distorted-rutile NbO2 (I41/a, #88), element: Li by r²SCAN => capacity on filling it with Li 53 mAh/g